acetylacetone (enol) adsorbed on aminated monoclinic HfO2(001), with 3.8 bridging NH2 and 3.8 bridging OH per nm², coverage 0.95 per nm², intact | RPA@PBEsol//r²SCAN+rVV10 (remark: not checked against measurements; the surface is metastable, as it has a lower form; at best metastable, as a reacted form is lower in r2SCAN+rVV10) | adsorption energy (negative if bound) -0.61 eV
MgCl2(10-14) slab, reaction Mg(THF)2* + 2 Cl* → Mg vacancy + MgCl2(THF)2(g) at a top Mg atom (originally bonded to 5 Cl), 1.56 nm² cell | r²SCAN+rVV10 (remark: not checked against measurements; a state may be metastable) | desorption energy of the etch product 2.48 eV
hydrogen transfer from adsorbed SiHI to the Si-terminated (10-11) surface of hexagonal MoSi2 to form adsorbed SiI | optB88-vdW//rev-vdW-DF2 (remark: not checked against measurements; the surface itself rearranges) | reaction energy (each species adsorbed separately) -0.34 eV
the reaction cyclo[CH(SiI3)CHCHCHCH]* → (Cp)* + SiI3* on Ni/Si-terminated NiSi(111) | optB88-vdW//rev-vdW-DF2 (remark: the same calculation in rev-vdW-DF2 missed its lab check) | activation barrier from the adsorbed reactant 0.64 eV | energy of the transition state relative to the gas-phase reactant -1.50 eV
pristine (100) surface of TiN, reaction [C2HN3]H* + RuO4 → [C2HN3]ORuO2(OH)* at a full inhibitor layer of 1,2,4-triazole (bound by triazole → C2H2N3* + ½ H2; 5.6 per nm²), 1.78 nm² cell | r²SCAN+rVV10 (remark: not checked against measurements) | transition-state energy (relative to the separated reactants) 0.94 eV | activation barrier (from the adsorbed state) 1.47 eV | reaction energy (from the separated reactants to the adsorbed products) -1.98 eV
diamond cubic Si in Fd-3m, vacancy of Si next to interstitial H, charge +1, C3v symmetry, local vibrational mode: the highest of 2, mainly a stretch of Si-H | r2SCAN meta-GGA | share of the mode's kinetic energy (on the defect's H) 0.97 | share of the mode's kinetic energy (on a Si 1.48 Å from the defect's H) 0.03 | angle of the motion from a ⟨111⟩ direction (for the defect's H) 0 degrees
Si-Si bond scission by HF2⁻(aq) across the SiH-Si dimer of the H-passivated Si9 cage cut from Si(100) to model silicon, 3 further explicit waters, etchant at 1 mol/L, associative path | r²SCAN-D4/SMD//B3LYP-D4 (remark: this method missed its lab check; no saddle was found, so a constrained structure stands in for it) | Gibbs energy of the second transition state relative to the separated reactants (Si-Si breaks, 25 °C) 76.4 kJ/mol
2×1-reconstructed clean Si(001) surface at −1.5% biaxial in-plane strain, reaction Ge (adatom) + Si (top layer) → Ge (top layer) + Si (adatom) (an adatom's exchange into the top layer), 2.29 nm² cell | HSE06-D3(BJ)//r²SCAN+rVV10 (remark: not checked against measurements; a bare dimer is flat rather than buckled in some state) | reaction energy 0.29 eV
amorphous InGaZnO4 of low density (5.24 g/cm³), Zn atom (bonded to 4 O; to 5 O without the defect; 2.44 Å from the defect) at an O vacancy holding one H (charge +1; as H on metal; the missing O was bonded to 2 In and 2 Zn; nearest metals Zn at 1.7 Å, In at 2.3 Å, Zn at 2.4 Å, In at 2.8 Å and Zn at 4.3 Å) | LAK on r²SCAN geometries (remark: such values missed their lab check; a learned potential made the glass; includes a lasting rearrangement of the glass) | quadrupole coupling C_Q of ⁶⁷Zn -26.4 MHz
gas-phase dissociation CoCp(CO)2 → Co(CO)2 + Cp | ωB97M-V//ωB97X-D3(BJ) (remark: not checked against measurements; unsure, as CCSD(T) disagrees) | bond dissociation energy at 0 K 3.33 eV
amorphous multicomponent oxide with In, Ga and Zn cations in a mole ratio of 4:1:1, O atom (bonded to 3 In and 1 Ga; 2.45 Å from the defect) at an O vacancy holding one H (charge +1; as H on metal; the missing O was bonded to 2 In and 2 Ga; nearest metals Ga at 1.8 Å, Ga at 2.0 Å, In at 2.3 Å, In at 2.4 Å and Ga at 3.4 Å) | LAK on r²SCAN geometries (remark: such values missed their lab check; a learned potential made the glass) | quadrupole coupling C_Q of ¹⁷O 3.08 MHz
a-InGaO (In:Ga = 2:1), Ga atom (bonded to 5 O; 2.55 Å from the defect) at interstitial H (charge +1; as a hydroxyl; nearest metals Ga at 2.4 Å, In at 2.4 Å, Ga at 2.6 Å, Ga at 2.6 Å and In at 2.8 Å) | r2SCAN meta-GGA (remark: not checked against measurements; a learned potential made the glass; includes a lasting rearrangement of the glass; without the cell's charged background, about 0.2 eV higher per unit of positive charge; with the core hole its sign may differ) | initial-state Ga 1s binding-energy shift (relative to its element's mean in the defect-free film) 0.05 eV | initial-state Ga 1s binding-energy shift (relative to the same atom without the defect) 0.13 eV
bare, unpassivated (10-10) AlN, C atom (bonded to 3 H and Si; one of 3 alike) of intact adsorbed SiMe3(NMe2), coverage 1.08 per nm² | PBEsol ΔSCF on r²SCAN+rVV10 geometries (remark: not checked against measurements; at best metastable, as a reacted form is lower) | core-level C 1s binding-energy shift (relative to C bonded to 3 H and Si in gaseous SiMe3(NMe2)) -0.61 eV
hydroxylated ZrO2(-111) in the monoclinic phase, with 4.5 bridging OH/nm², reaction O-H* + HfI4 → O-HfI3* + HI, 1.33 nm² cell, gas at 10 Pa | transition-state theory on HSE06-D3(BJ)//r²SCAN+rVV10 (remark: r2SCAN+rVV10 missed its lab check on sticking probabilities; a lower path may exist; includes a rearrangement of the surface; other bonds change too) | Arrhenius activation energy of the reaction from the adsorbed state (250 °C) 1.27 eV | log10 of the rate constant of the reaction from the adsorbed state in s⁻¹ (250 °C) 0.9
bare C54-TiSi2(001), surface Ti atom (bonded to 8 Si, and to N of the adsorbate; 0.1 Å above the adsorbate-free surface's top heavy atom) beside intact adsorbed HNMe2, coverage 0.64 per nm² | PBEsol ΔSCF on r²SCAN+rVV10 geometries (remark: its lab check passed, but had no case like this; the thin slab distorts; the surface is metastable, as it has a lower form; its calibration, in a metal, may not carry over) | core-level Ti 2p3/2 binding energy (from the Fermi level, calibrated to one measured line) 454.00 eV
Al(CH3)Br* -> Al(CH3)* + Br* on γ-TiAl(110) with Al termination | harmonic transition-state theory on optB88-vdW//rev-vdW-DF2 (remark: the same calculation in rev-vdW-DF2 missed its lab check on barriers) | log10 of the forward rate constant in s⁻¹ (200 °C) 11.6 | log10 of the forward rate constant in s⁻¹ (300 °C) 11.8 | log10 of the forward rate constant in s⁻¹ (400 °C) 11.9 | log10 of the backward rate constant in s⁻¹ (300 °C, per site at unit coverages) 11.8
asymmetric Σ5 (670)/(9-20) [001] tilt boundary in fcc copper | RPBE (remark: the same calculation in r2SCAN missed its lab check) | grain boundary energy 0.865 J/m²
zinc-blende CdS in F-43m, Ag on Cd's site | HSE06 hybrid DFT | distance from the Ag atom to its nearest neighbour, S (charge 0) 2.50 Å | displacement of the Ag atom from the lattice site (charge 0) 0.02 Å | distance from the Ag atom to its nearest neighbour, S (charge -1) 2.54 Å | displacement of the Ag atom from the lattice site (charge -1) 0.02 Å
clean 2×1-reconstructed Si(001) surface with one Sb impurity just beneath the reaction site, reaction PH3(g) → PH2* + H* (dissociative adsorption) at the two atoms of one dimer (bare Si and bare Si), 2.36 nm² cell | r²SCAN+rVV10 | P-Si distance at the transition state (a bond that the reaction forms) 2.28 Å | H-Si distance at the transition state (a bond that the reaction forms) 1.98 Å | P-H distance at the transition state (a bond that the reaction breaks) 1.60 Å | lower bound on the transition state's imaginary frequency 915 cm-1
the reaction WOCl4* → WOCl3* + Cl* on W(110) | rev-vdW-DF2 (remark: this method puts whole depositions too far uphill) | reaction energy (each species adsorbed separately) -1.22 eV
h-BN on monolayer MoS2, mean line of the regular N atoms inside the h-BN in a stack | HSE06 ΔSCF on HSE06+D3(BJ) geometries (remark: one small model of the interface) | core-level N 1s binding energy (from the valence band maximum of monolayer MoS2, calibrated to one measured line) 396.22 eV
bare Ag(111) surface, ordered monolayer of the phosphonic acid C10H6F17O3P (R-PO(OH)2 → RPO3H* + ½ H2, R = 1H,1H,2H,2H-perfluorodecyl), 2.32 molecules per nm², 1 per cell | rev-vdW-DF2 (remark: this kind of calculation missed its lab check) | monolayer thickness (from the uncoated surface's top atom to the molecules', not counting H) 11.4 Å
amorphous In-Ga-Zn oxide (In:Ga:Zn = 2:1:2), O atom (of a hydroxyl; neighbours Zn at 1.94 Å (which has 4 O), Ga at 2.14 Å (5 O), In at 2.25 Å (4 O); H at 1.001 Å; 1.0 Å from the defect) at interstitial H (charge -1; as a hydroxyl; nearest metals Zn at 2.4 Å, Ga at 2.5 Å, Ga at 2.6 Å, In at 2.8 Å and Ga at 2.8 Å) | LAK on r²SCAN geometries (remark: such values missed their lab check; a learned potential made the glass; the structure isn't a minimum in HSE06; it may ionize in a larger cell; metals trap two of the electrons, and in HSE06 such forms are almost never as stable as charge +1; includes a lasting rearrangement of the glass) | quadrupole coupling C_Q of ¹⁷O -4.11 MHz | field-gradient asymmetry η 0.31
dissociation of SiOC(CH3)(CHC(CH3)(O))* into acac* and Si* on Ru(0001), acac: acetylacetonate | harmonic transition-state theory on rev-vdW-DF2 (remark: this method missed its lab check on barriers) | log10 of the forward rate constant in s⁻¹ (200 °C) 8.3 | log10 of the forward rate constant in s⁻¹ (300 °C) 9.1 | log10 of the forward rate constant in s⁻¹ (400 °C) 9.7 | log10 of the backward rate constant in s⁻¹ (300 °C, per site at unit coverages) 8.4
gallium dangling bond back-bonded to three nitrogen atoms near the interface of Si3N4 on polar GaN faces, 0.6 Å into the GaN from interface 1, the Ga face, (0001), of GaN against Si3N4, total charge 0, reaction: Ga• + H2 → Ga-H + H | r²SCAN + transition-state theory with a kT/h prefactor (remark: one path at one site in one model; the released atom ends up bonded, not free; the H2 is bound to the site; not checked against measurements) | log10 of the zero-point-corrected forward rate per second (at 125 °C) 6.6 | log10 of the zero-point-corrected forward rate per second (at 400 °C) 9.4 | log10 of the zero-point-corrected reverse rate per second (at 125 °C) -0.5 | log10 of the zero-point-corrected reverse rate per second (at 400 °C) 5.2
amorphous In-Ga-Zn oxide (In:Ga:Zn = 1:3:2), O atom (neighbours Ga at 1.81 Å (which has 4 O), Zn at 1.93 Å (4 O), In at 2.09 Å (5 O)), defect-free, quenched sample 4 | HSE06 ΔSCF on r²SCAN geometries (remark: not checked against measurements; a learned potential made the glass) | core-level O 1s binding-energy shift (relative to its element's mean in the defect-free film) -0.24 eV
Y2CdGe2 in P4/mbm, No. 127, r2SCAN structure | LAK | ballistic conductance per area (across the (001) plane) 0.292 ×10¹⁵ S/m² | ballistic conductance per area (across the (100) plane) 0.203 ×10¹⁵ S/m² | ballistic conductance per area (across the (110) plane) 0.202 ×10¹⁵ S/m² | ballistic conductance per area (across the (101) plane) 0.286 ×10¹⁵ S/m² | ballistic conductance per area (across the (111) plane) 0.278 ×10¹⁵ S/m²
the aqueous cleavage of the Si-O bond of SiH-O at a corner of the cage Si4O6, whose other corners bear H (a cluster model of hydrogen silsesquioxane) by F⁻, 3 further explicit waters, etchant at 1 mol/L, associative path | PBE0-D3(BJ)/SMD//B3LYP-D4 (remark: this method missed its lab check) | Gibbs energy of the reactant complex relative to the separated reactants (25 °C) 40.6 kJ/mol | Gibbs energy of the intermediate relative to the separated reactants (adduct, 25 °C) -0.3 kJ/mol | Gibbs energy of the second transition state relative to the separated reactants (Si-O breaks, 25 °C) 4.6 kJ/mol | Gibbs energy of the product complex relative to the separated reactants (25 °C) -56.6 kJ/mol
amorphous multicomponent oxide with In, Ga and Zn cations in a mole ratio of 1:2:1, O atom (bonded to 2 Ga and 2 Zn at 1.82 to 2.32 Å), defect-free, quenched sample 2 | r²SCAN with semicore states (remark: such values missed their lab check; a learned potential made the glass; the sign means little, as η is near 1) | quadrupole coupling C_Q of ¹⁷O -3.50 MHz
substitutional F on the O site in amorphous In-Ga-O (In:Ga = 1:5), at an O site originally bonded to Ga at 1.87 Å, Ga at 1.94 Å, In at 2.16 Å, Fermi level at the conduction band minimum, against ½F2 and ½O2 | HSE06 (relaxed in HSE06) (remark: a learned potential made the glass; not checked against measurements; one site in one model) | formation energy (charge +1) -0.03 eV | formation energy (charge -1) -0.36 eV
hydrogenated amorphous SiCN with 39 atomic percent hydrogen (simulated as Si36N22C28H54), reaction Si-N + H2S → Si-SH + H-N of one molecule with one Si-N bond, lowest found in a search over such bonds | r²SCAN on r²SCAN+rVV10 geometries (remark: barely checked against measurements; the glass is a bond-switching model; probably about 0.2 eV too low, to judge by coupled cluster on molecules; not counting bonds whose product is barely a minimum; the attacked bond doesn't fully break; a higher saddle may lie on the way) | transition-state energy (relative to the free gas and the empty glass) 0.44 eV
a-SiO2 slab with 4.1 surface OH per nm², reaction [C4H10O3P]* + Mo(cht)(CO)3 → [C4H10O3P]Mo(cht)(CO)2* + CO (Mo(cht)(CO)3 = tricarbonyl(cycloheptatriene)molybdenum) at a full inhibitor layer of butylphosphonic acid (bound by BuPO3H2 + OH* → PC4H10O3* + H2O; 3.4 per nm²), less one molecule per cell,, 1.45 nm² cell | r²SCAN+rVV10 (remark: an unconfirmed saddle; one patch of a glass that a learned potential made; the slab has a lower form) | Bader charge of the reacting O atom at the transition state -1.53 e | Bader charge of the reacting Mo atom at the transition state 1.48 e | Bader charge of the reacting C atom at the transition state 1.08 e